First-principles data

Compound	Space group	System	Theory	Result
tetragonal BaO2	I4/mmm	+1.5% [110] uniaxial strain	PET-OMat-S (machine-learned potential)	energy difference ΔE with respect to the unstrained lattice 1.233 meV/atom; uniaxial stress (tension positive) 1.508 GPa
Al3PAs2	P63mc	-	GFN1-xTB (tight binding)	K0 68 GPa